Compound & Symmetry & Method & Remark & Result \\
\hline
GaInY$_{2}$O$_{6}$ & P$\bar{6}$m2 & DFT (r2SCAN) & - & directional harmonic mean hole mass ⟨1/m$_{h}$*⟩⁻¹ 1.240 m_0 \\
B2 AlNi & - & PBE+SOC & - & density of electronic states g(E) within roughly 0.2 eV on either side of the Fermi level 0.408 states/eV per atom; average electron speed at the Fermi level 7.058 10⁵ m/s \\
TlSe & I4/mcm & DFT (r2SCAN) & doubtful & density of electronic states g(E) within roughly 0.4 eV on either side of the Fermi level 0.223 states/eV per atom \\
GaLaSrO$_{4}$ & I4mm & MACE-MPA-0 (machine-learned potential) & - & volume 13.6 Å³ per atom \\